transition-state theory on rev-vdW-DF2//r²SCAN+rVV10 gives the reaction NH3(g) + CH3* → NH2* + CH4(g) (exchange with a surface group; the molecule's H atom bonds to the surface group's C atom, and the rest of the molecule stays on the surface) at a surface Ga atom on otherwise clean GaN(101̄0) with one Al atom in the nearest like top site that isn't bonded to the site (a neighbouring N bears H, 1.32 nm² cell) (remark: not checked against measurements) a log10 of the rate of crossing the barrier in s⁻¹ (from the gas at 1 Torr, per free site, 700 °C) of 4.0, a log10 of the rate of crossing the barrier in s⁻¹ (from the gas at 1 Torr, per free site, 900 °C) of 3.7, a log10 of the rate of crossing the barrier in s⁻¹ (from the gas at 1 Torr, per free site, 1100 °C) of 3.5, a log10 of the rate constant of crossing the barrier in s⁻¹ (from the adsorbed state, 700 °C) of 6.2, a log10 of the rate constant of crossing the barrier in s⁻¹ (from the adsorbed state, 900 °C) of 7.4 and a log10 of the rate constant of crossing the barrier in s⁻¹ (from the adsorbed state, 1100 °C) of 8.3.
r2SCAN gives an extra S atom in amorphous TiSi (mean over cells, most stable site half filled in equilibrium with ideal triplet S2 gas) (remark: not checked against measurements; a site's energy may be too low, if the glass itself settled; a most stable site has a host atom moved to another place, and a lower one may have been missed; a learned potential made the glass) a log10 of the gas pressure in bar (25 °C) of -63.8, a log10 of the gas pressure in bar (100 °C) of -49.0 and a log10 of the gas pressure in bar (400 °C) of -22.8.
a mean-field microkinetic model on optB88-vdW//rev-vdW-DF2 (worse than guessing on published processes) predicts that thermal ALD of Rh on Rh(100) from RhCp(CO)2, then O2 (doses: 10 Pa for 2 s then 100 Pa for 10 s, with 5 s purges) (remark: this model missed its lab check; the precursor already loosens a ligand as it lands; the model has no sink for the precursor's carbon, so any that stays limits growth; saturation is unsure, as dense layers rebuild the surface) has a lowest temperature of the ALD window (scanned from 50 to 400 °C) of 175 °C.
B2GP-PLYP-D3(BJ)//ωB97X-D3(BJ) predicts that the gas-phase dissociative ionization e⁻ + GaMe2(NMe2) → GaMe2 + NMe2⁺ (rearranged) + 2 e⁻ (remark: not checked against measurements) has a thermochemical threshold energy at 0 K of 9.21 eV.